First-principles data

We ran transition-state theory on HSE06-D3(BJ)//r2SCAN+rVV10 on the etch step (*O)2SiF2 + Cl2(g) → (*O)SiClF2 + *OCl (Cl2 breaking the Si-O back bond; once the site has reacted with 1 HF) on amorphous SiO2 with 1.4 free OH per nm² (at the Si that starts bonded to F at 1.58, F at 1.58, O at 1.59 and O at 1.60 Å, whose 1.59 Å bond breaks, 1.45 nm² cell) (remark: r2SCAN+rVV10 missed its lab check on barriers; a lower path may exist; one patch of a glass that a learned potential made; one site of one small amorphous model; the surface is metastable, as it has a lower form) and found that its log10(r/s⁻¹) for barrier crossing per vacant site from the gas at 1 Torr and 25 °C is -47.5, its log10(r/s⁻¹) for barrier crossing per vacant site from the gas at 1 Torr and 250 °C is -26.2, its log10(r/s⁻¹) for barrier crossing per vacant site from the gas at 1 Torr and 600 °C is -14.8, its log base 10 of the per-second reaction rate constant of the adsorbed species at 25 °C is -43.9, its log base 10 of the per-second reaction rate constant of the adsorbed species at 250 °C is -20.1 and its log base 10 of the per-second reaction rate constant of the adsorbed species at 600 °C is -7.4.
When an In atom (with a share of the trapped electrons; neighbours O at 2.15, 2.20, 2.35 and 2.37 Å; nearest metal Zn at 2.88 Å; 1.84 Å from the defect) at an O vacancy (charge 0; the missing O was bonded to 2 In and 1 Zn; nearest metals Zn at 1.7 Å, In at 1.8 Å, In at 2.2 Å, Zn at 2.7 Å and Zn at 3.1 Å) in amorphous form of InGaZnO₄ is calculated with r2SCAN (remark: such values missed their lab check, which had only other elements; a learned potential made the glass), the ¹¹⁵In quadrupolar coupling constant C_Q is 285 MHz and the EFG tensor asymmetry is 0.63.